Bi2Se3 [Pnma], (100) surface, 11.7 Å film by WC → VBM depth below vacuum 5.28 eV